Calculated properties

Formula, Space group, System, Functional, Remark, Result
Ni2In3, P-3m1, "+2% biaxial strain in the (0001) plane, other dimensions held", LDA, doubtful, energy relative to the unstrained cell 11.59 meV/atom
Ga4PAs2Sb, Pm, "-3.6% (001) biaxial strain, out-of-plane dimension fixed", PBE, -, "energy relative to the unstrained cell 31.88 meV/atom; mean in-plane stress, positive in tension -6.152 GPa"
Mn2PtPd5, P4/mmm, "(110) biaxial strain, ε = -0.8%", PET-OMat-S (machine-learned potential), -, "energy relative to the unstrained cell 1.531 meV/atom; mean in-plane stress, positive in tension -2.057 GPa"
NbWSe4, -, "sheet, +0.5% biaxial strain in its plane", SevenNet-l3i5 (machine-learned potential), -, "energy relative to the unstrained cell 0.576 meV/atom; mean in-plane stress, positive in tension 0.552 N/m"